Task: estimate the r2SCAN ΔSCF on r2SCAN+rVV10 geometries result for a Ga atom (bonded to 3 C, and to N of the surface) of intact adsorbed GaEt3 on clean c-TaN(100) with a distorted structure (areal coverage of 0.65 per square nanometer) (remark: its lab check passed, but had no case like this; the thin slab distorts; the surface is metastable, as it has a lower form; the slab is probably too thin, so it may be 0.4 eV off; its calibration, in a metal, may not carry over).
Answer: E$_{B}$(Ga 2p3/2) (E$_{F}$ = 0, calibrated to one experimental line) 1117.11 eV

Task: estimate the r2SCAN ΔSCF on r2SCAN+rVV10 geometries result for a surface Ga atom (bonded to 3 N, and to 2 F of the adsorbate; 1.8 Å below the adsorbate-free surface's top heavy atom) beside reacted MoF6 (turned into F6MoO (with O from the slab, on Ga)) on GaN(0001) with 75% OH and 25% H$_{2}$O on the top-layer Ga sites (areal coverage of 0.95 per square nanometer) (remark: its lab check passed, but had no case like this; the slab has an unscreened polarization field; the surface is metastable, as it has a lower form; the slab's own field lowers the top's lines by roughly 0.2 eV against the substrate's; its calibration, in a metal, may not carry over; other products may be lower).
Answer: Ga 2p3/2 binding energy (referenced to the vacuum level of the adsorbate-free surface, calibrated to one measured line) 1122.70 eV

Q: What does PBEsol ΔSCF on r2SCAN+rVV10 geometries give for a Ga atom (in CH4GaO; bonded to O and C, and to 2 O of the surface) of the adsorbed product of the step O-GaMe2* + H2O → O-GaMe(OH)* + CH4 (earlier: GaMe3 binds at O-H and loses Me as CH4) on hydroxylated (111)-oriented slab of bixbyite In$_{2}$O$_{3}$ with 3.4 bridged OH groups per nm² (areal coverage of 0.56 per square nanometer) (remark: its lab check passed, but had no case like this; its calibration, in a metal, may not carry over; the product may have lower forms)?
A: The Ga 2p3/2 binding energy (referenced to the vacuum level of the adsorbate-free surface, calibrated to one measured line) is 1121.47 eV.

Task: estimate the r2SCAN ΔSCF on r2SCAN+rVV10 geometries result for a Ga atom (in C2H6Ga; bonded to 2 C, and to 2 O of the surface) of the adsorbed product of the step O-H* + GaMe3 → O-GaMe2* + CH4 on hydroxylated m-ZrO$_{2}$($\bar{1}$11) surface with terminal OH, bridging OH and H$_{2}$O coverages of 2.3, 2.3 and 2.3 nm⁻² (areal coverage of 0.75 per square nanometer) (remark: its lab check passed, but had no case like this; its calibration, in a metal, may not carry over; the product may have lower forms).
Answer: Ga 2p3/2 binding energy (referenced to the vacuum level of the adsorbate-free surface, calibrated to one measured line) 1121.70 eV

Q: What does r2SCAN ΔSCF on r2SCAN+rVV10 geometries give for a Ga atom (in C4H10Ga; bonded to 2 C, and to Ge of the surface) of reacted GaEt3 (split into C4H10Ga (on Ge) and C2H5 (on Si)) on clean Si$_{0.5}$Ge$_{0.5}$(100)-p(2×2) with buckled dimers (areal coverage of 0.82 per square nanometer) (remark: its lab check passed, but had no case like this; one random arrangement of the alloy; its calibration, in a metal, may not carry over; other products may be lower)?
A: The Ga 2p3/2 binding energy (referenced to the vacuum level of the adsorbate-free surface, calibrated to one measured line) is 1121.92 eV.